DFT results

Calculations on the reactant complex of the gas-phase protonolysis Cu(acac)2 + HN(CH3)2 → Cu(N(CH3)2)(acac) + Hacac (doublet; Hacac: acetylacetone (enol), acac: acetylacetonate) with ωB97X-D3(BJ) yield a r(Cu–O) of the scissile bond of 1.95 Å, a Mayer bond order of the Cu–O bond broken in the reaction of 1.09, a r(H–N) of the scissile bond of 1.01 Å, a Mayer bond order of the H–N bond broken in the reaction of 0.96, a separation of the copper and nitrogen atoms between which the reaction forms a bond of 2.30 Å and a Mayer bond order of the new Cu–N bond made by the reaction of 0.19.